rev-vdW-DF2 gives 1,3-dimethylimidazol-2-ylidene adsorbed on bare Mo(110) (coverage 0.89 per nm², intact) (remark: the same calculation in r2SCAN+rVV10 missed its lab check) an adsorption energy (negative if bound) of -3.40 eV.

r²SCAN+rVV10 predicts that monoclinic (P21/c) Hf0.5Zr0.5O2 with Si on 6.25% of the cation sites (clamped to the polar phase's (111) plane at -3% biaxial strain, in its own lowest orientation, one quasi-random Hf15Zr15Si2O64 cell) (remark: the monoclinic phase is strongly distorted) has an effective coordination number of O of 3.0 and a mean bond length of O of 2.068 Å.

LDA on r²SCAN geometries predicts that glide on (111) with slip vector 1/2[1-10] in gallium monoarsenide (GaAs) [F-43m] (shuffle set, 2% biaxial tensile strain in the slip plane) (remark: not checked against measurements) has a unstable stacking fault energy (also relaxed sideways) of 1132 mJ/m².

rev-vdW-DF2 gives a single iodine solute atom on a substitutional site 4.7 Å below the (111) surface of aluminum a height of I above the clean surface's top atoms of -4.53 Å, a displacement of I from the lattice site of 0.17 Å, a distance from I to the nearest Al of 2.96 Å, a Bader charge of I of -1.05 e and a largest displacement of a host atom of 0.31 Å.

DFT-r2SCAN predicts that Si on the Al sublattice at the Σ5 (210)[001] symmetric tilt GB of Cu3Au-type Al3Sc (one Al atom replaced by solute per 1.12 nm² of GB, 2.9 Å from the boundary plane) (remark: not checked against measurements) has a segregation energy from a substitutional site in bulk Al3Sc (negative if bound) of 0.04 eV.

r²SCAN with semicore states gives an O atom (bonded to 3 In and 1 Ga at 1.91 to 2.33 Å) in amorphous InGaZnO4 (defect-free, quenched sample 6) (remark: such values missed their lab check; a learned potential made the glass) a quadrupole coupling C_Q of ¹⁷O of 2.48 MHz.

HSE06 on r²SCAN geometries gives an O atom (bonded to 2 In and 1 Ga; 1.80 Å from the defect) at an O vacancy holding one H (charge -1; as H on metal; the missing O was bonded to 2 In and 2 Ga; nearest metals Ga at 1.8 Å, Ga at 2.2 Å, In at 2.3 Å, In at 2.3 Å and Ga at 3.4 Å) in amorphous In-Ga-Zn-O (In:Ga:Zn = 4:1:1) (remark: such values missed their lab check; a learned potential made the glass; the structure isn't a minimum in HSE06; it may ionize in a larger cell; metals trap two of the electrons, and in HSE06 such forms are almost never as stable as charge +1) a quadrupole coupling C_Q of ¹⁷O of 6.42 MHz.

transition-state theory with Eckart tunneling on PBE0-D3(BJ)//ωB97X-D3(BJ) gives the gas-phase ligand exchange Rh(hfac)(CO)2 + Al(CH3)3 → Rh(CH3)(CO)2 + Al(hfac)(CH3)2 (hfac: hexafluoroacetylacetonate) (remark: not checked against measurements; one step's saddle wasn't found in DFT; overstated, as the saddle lies below the reactants) a log10 of the rate constant in cm³ molecule⁻¹ s⁻¹ (100 °C, high-pressure limit) of -14.7, a log10 of the rate constant in cm³ molecule⁻¹ s⁻¹ (200 °C, high-pressure limit) of -14.8, a log10 of the rate constant in cm³ molecule⁻¹ s⁻¹ (300 °C, high-pressure limit) of -14.9 and a log10 of the rate constant in cm³ molecule⁻¹ s⁻¹ (400 °C, high-pressure limit) of -14.9.

r²SCAN ΔSCF on r²SCAN+rVV10 geometries predicts that a surface Si atom (bonded to 3 N, and to S of the adsorbate; 0.3 Å below the adsorbate-free surface's top heavy atom) beside intact adsorbed EtSH on adsorbate-free β-Si3N4(0001) (adsorbate coverage of 0.67 per nm²) (remark: its lab check passed, but had no case like this; the surface is metastable, as it has a lower form; at best metastable, as a reacted form is lower) has a core-level Si 2p3/2 binding energy (from the vacuum level of the adsorbate-free surface, calibrated to one measured line) of 106.87 eV, a core-level Si 2p3/2 binding-energy shift (relative to the substrate's own line) of 0.06 eV, an initial-state part of the Si 2p3/2 shift (relative to the substrate's own line) of 0.16 eV and a final-state (screening) part of the Si 2p3/2 shift (relative to the substrate's own line) of -0.10 eV.

ωB97M-V/SMD//B3LYP-D4 gives In–N hydrolysis (cluster: In(OH)F(H2O)-NHIn(OH)2(H2O), model for: InN, reagent and solvent: water) (neat H₂O, hydrolytic route, 3 added explicit H₂O) (remark: this method missed its lab check; the metal has fewer neighbors than in many solids, so may react far more easily than its film; the metal may hold too few waters; ωB97M-V's barriers on metals are below measured ones; forms with a further bridge, which can be much lower, were left out) a gas-phase electronic part of the Gibbs energy barrier at 25 °C of 84.3 kJ/mol, a continuum solvation part of the Gibbs energy barrier at 25 °C of -16.8 kJ/mol, a zero-point part of the Gibbs energy barrier at 25 °C of -0.5 kJ/mol, a thermal enthalpy part of the Gibbs energy barrier at 25 °C of -1.1 kJ/mol and an entropic (-TΔS) part of the Gibbs energy barrier at 25 °C of 1.6 kJ/mol.

a collision-limit estimate on CCSD(T)//PBE0-D3(BJ) gives the gas-phase reaction Mo(SiMe3)F5 → MoF5 + SiMe3 (remark: not checked against measurements) a log10 of an upper bound on the high-pressure rate constant in s⁻¹ (200 °C) of 2.8, a log10 of an upper bound on the high-pressure rate constant in s⁻¹ (300 °C) of 5.8 and a log10 of an upper bound on the high-pressure rate constant in s⁻¹ (400 °C) of 7.8.

r²SCAN+rVV10 on rev-vdW-DF2 geometries predicts that an ordered monolayer of the thiol C11H24S (R-SH → RS* + H*, R = undecyl, H* on a surface anion) on clean monoclinic ZrO2(-111) (remark: this kind of calculation missed its lab check; at one density or more, protons moved, so the layer isn't quite the equation's product) has a packing density with the lowest energy per molecule (out of 2.25 and 4.51) of 2.25 molecules/nm².

TASK on r²SCAN geometries gives Nb-substituted SnO2 (P42/mnm, Sn-site dopant fraction x = 4.17%, N_Nb = 1.1×10²¹ cm⁻³) (periodic charge-neutral doping, pristine r2SCAN lattice constants, SOC not included) (remark: not checked against measurements; one dopant per cell can't show mixed charge states; dopant states pin the Fermi level, so the carrier count is an estimate) a number of free electrons per dopant of 0.08.

HSE06-D3(BJ)//r²SCAN+rVV10 gives the etch step H2O2(g) → H2O (near the surface, with no covalent bond to it) + O (on its neighbour Ge and a further Si), with the surface's Ge-Si parted (the first reaction of H2O2 near the Si-Ge back bond of (*Ge)(*Si)(*SiH)SiH; Ge in place of one of the site's Si neighbours) on Si(100)-(2×1) surface with every surface dimer terminated by one H per atom (in-plane supercell area: 1.18 nm2) (remark: not checked against measurements) an adsorption energy before reaction (negative if bound) of -0.25 eV and a reaction energy (from the separated reactants to the product) of -4.02 eV.

DFT-HSE06 gives N on O's site in beta-Ga2O3 [C2/m] (charge 0, spin 1/2, on the O site with 3 Ga at a mean 1.87 Å, about Cs symmetry, nucleus: O with 3 Ga at 1.84 to 1.95 Å, 2.99 Å from the atom with the most spin, mean of 2 alike) an isotropic ¹⁷O hyperfine coupling a of -1.25 MHz, an axial ¹⁷O hyperfine coupling b (A∥ = a + 2b) of -2.05 MHz, a quadrupole coupling eQVzz/h of ¹⁷O of 5.23 MHz, a field-gradient asymmetry η of 0.38, a net spin on the atom (in its Voronoi cell) of 0.009 electrons and a net p spin on the atom (in its PAW sphere) of 0.009 electrons.

DFT-PBEsol predicts that Y/Ta co-doped tetragonal Hf0.5Zr0.5O2 (P42/nmc) with 6.25% Y and 6.25% Ta on the cation sites (stress-free, Hf14Zr14Y2Ta2O64 SQS supercell, one configuration) (remark: not checked against measurements) has a shortest edge of the pseudocubic cell of 5.067 Å, a middle edge of the pseudocubic cell of 5.077 Å and a longest edge of the pseudocubic cell of 5.179 Å.

LAK on r²SCAN geometries predicts that an O atom (neighbours Ga at 1.83 Å (which has 4 O), Ga at 1.84 Å (5 O), Zn at 1.96 Å (4 O); 2.4 Å from the defect) at interstitial H (charge 0; as H on metal; nearest metals Zn at 1.9 Å, Ga at 2.2 Å, Ga at 2.8 Å, Ga at 2.9 Å and Ga at 3.0 Å) in a-Ga-Zn-O (cation ratio Ga:Zn = 5:1) (remark: a learned potential made the glass; this form is never the stable one in HSE06) has an isotropic ¹⁷O hyperfine coupling of -18.9 MHz, a principal ¹⁷O hyperfine value (smallest in size) of -6.0 MHz, a principal ¹⁷O hyperfine value (middle in size) of -6.6 MHz and a principal ¹⁷O hyperfine value (largest in size) of -44.1 MHz.

DFT-r2SCAN gives an O atom (bonded to 3 In; 2.87 Å from the defect) at an O vacancy (charge 0; the missing O was bonded to 4 In; nearest metals In at 2.0 Å, In at 2.0 Å, In at 2.5 Å, In at 3.0 Å and Zn at 3.4 Å) in amorphous In-Ga-Zn-O (In:Ga:Zn = 10:1:1) (remark: not checked against measurements; a learned potential made the glass; it may ionize in a larger cell; with the core hole its sign may differ) an initial-state O 1s binding-energy shift (relative to its element's mean in the defect-free film) of -0.31 eV and an initial-state O 1s binding-energy shift (relative to the same atom without the defect) of 0.17 eV.

r²SCAN+rVV10 gives wurtzite GaN with Be on 12.5% of the cation sites and compensating vacancies on 4.17% of the N sites (stress-free, one Ga42Be6N46 SQS, homogeneous ferroelectric reversal along the path through the layered-hexagonal nonpolar reference) a mean travel of the anions relative to the cations of 1.261 Å and an effective charge of an anion over its travel of -2.94 e.

RPBE//rev-vdW-DF2 predicts that CH2CCHC(CH2)OH adsorbed on Si-terminated PtSi(011) (axes b < a < c) (remark: the same calculation in rev-vdW-DF2 missed its lab check) has an adsorption energy (negative if bound) of -1.99 eV and a formation energy (against CH4(g), H2O(g) and H2(g)) of 6.32 eV.

DFT-r2SCAN gives Ta3Al2C [P4132] (r2SCAN structure) a mean Fermi velocity of 3.35 ×10⁵ m/s.

HSE06 on r²SCAN geometries predicts that a Ga atom (bonded to 5 O at 1.87 to 2.02 Å) in amorphous In-Ga-Zn oxide (In:Ga:Zn = 1:4:1) (defect-free, quenched sample 1) (remark: such values missed their lab check; a learned potential made the glass) has a quadrupole coupling C_Q of ⁷¹Ga of 14.8 MHz.

r²SCAN+rVV10 gives Co(CO)3(NO) adsorbed on methyl-functionalized amorphous SiO2 (model of SiOCH) with 2.8 Si-CH3/nm² and 1.4 OH/nm² (1.45 nm² periodic slab model) (remark: one patch of a glass that a learned potential made; the slab may have a lower form) a shortest distance from the molecule's N to the surface's H of 2.38 Å and a net Bader charge of the adsorbed molecule of 0.02 e.

scalar-relativistic r²SCAN predicts that a free pair of neutral zirconium and rhenium atoms (lowest state found, E(AB) − E(A) − E(B)) (remark: not checked against measurements; r2SCAN's free Zr atom has a configuration that isn't the lowest in CCSD(T); lacks spin-orbit coupling, which matters here) has an interaction energy (1.1 Å apart) of 131.3 eV, an interaction energy (1.2 Å apart) of 78.10 eV, an interaction energy (1.3 Å apart) of 45.25 eV, an interaction energy (1.4 Å apart) of 24.84 eV, an interaction energy (1.5 Å apart) of 12.30 eV and an interaction energy (1.6 Å apart) of 4.834 eV.